Computed values

Crystal, Symmetry, Case, Theory, Result
monoclinic intermetallic Fe3Co7, C2/m, -, r2SCAN+rVV10, work of adhesion to Cu(001) by r2SCAN+rVV10 3.90 J/m²; wetting ratio with Cu(001) by r2SCAN+rVV10 0.953
hexagonal intermetallic ZrNiGa, P-62m, partner: Cu(001), r2SCAN+rVV10, work of adhesion to Cu(001) by r2SCAN+rVV10 3.91 J/m²